Computed values

When the ordered In0.8Ga0.2Te(010) surface (Immm, #71) (12.3 Å thick film) is calculated with HSE12s (remark: doubtful: it includes the strain energy of another functional's geometry), the surface energy is 0.1 J/m2.
When a slab model of the (110) surface of Ti2TaBi (thickness ≈ 12 Å, Sb substituted for the outermost Bi) is calculated with GGA-PBEsol, the work function is 4.3 eV.